Calculations on a (001) slab of TaW₂ (Fmmm) (film 20.3 angstroms in thickness) with MACE-MPA-0 (machine-learned potential) yield a surface energy per unit area of 3.38 J m-2.